Calculated properties

Zr2SiGe (space group Pmc21)
functional: r2SCAN
density of states within about 0.4 eV of the Fermi level: 0.281 states/eV per atom

cadmium tin selenide CdSn4Se5 (space group I4/m), (100) surface plane, 9.3 Å slab
functional: HISS
ionization potential: 4.8 eV

manganese gallium boride MnGaB (space group Cmmm), (110) surface plane, 8.3 Å slab
functional: HSEsol
magnetic moment: 0.9 μB/atom

iron silicide Fe2Si (space group P-3m1), substitutional arsenic on the silicon site (As_Si), on 1 of 12 sublattice sites
functional: HSE06
density of states within about 0.4 eV of the Fermi level: 0.345 states/eV per atom
spin polarisation near the Fermi level: -26.80 %
net spin moment of the cell: 53.48 μB
largest spin moment on one atom: 2.984 μB

yttrium cobalt tin germanide YCo4Sn2Ge4 (space group I-42m), (100) surface plane, 9.8 Å slab
functional: LDA
work function: 4.6 eV

vanadium aluminum oxide VAlO3 (space group P21/m), (110) surface plane, 10.4 Å slab
functional: SCAN+rVV10
remark: not the ground state
electron affinity: 4.0 eV

CNTiZr (space group R3m), neutral titanium vacancy (V_Ti), 28-atom host supercell, chemical potentials taken from the elemental phases
functional: PBEsol
formation energy: 6.3 eV

Ba2I2MgS2 (100) surface (space group I4/mmm), 12.4 Å slab
functional: r²SCAN+rVV10+SOC
ionization potential: 4.6 eV

FrAgSnCl2F4 (space group C2)
functional: r2SCAN
elastic Debye temperature: 130.3 K

Sr-Zn-In compound SrZn2In (space group R3m), (11-20) surface plane, 8.8 Å slab
functional: HSE06
remark: doubtful: it includes the strain energy of another functional's geometry
surface energy: 0.7 J/m2

Ru-Ga compound RuGa (space group P4/mmm), ε_biaxial = -1.5%, strain plane (001)
functional: PBEsol
density of states within about 0.4 eV of the Fermi level: 0.813 states/eV per atom

BaBiCaCuO5 (space group P4mm), substitutional chlorine on the oxygen site (Cl_O) (4-fold site), on 1 of 20 sublattice sites
functional: r2SCAN
density of states within about 0.4 eV of the Fermi level: 0.153 states/eV per atom
spin polarisation near the Fermi level: -14.46 %
largest spin moment on one atom: 0.471 μB